hexagonal Mg2NiSi in P6_3/mmc by GGA-PBEsol -> bulk modulus 85 GPa